crystal; method; remark; log10 k∞ (s⁻¹), upper bound, 200 °C; log10 k∞ (s⁻¹), upper bound, 300 °C; log10 k∞ (s⁻¹), upper bound, 400 °C
gas-phase reaction MoO2(NMe2)2 → MoO2(NMe2) + NMe2; a collision-limit estimate on r²SCAN-D4//PBE0-D3(BJ); not checked against measurements; -14.9; -8.8; -4.5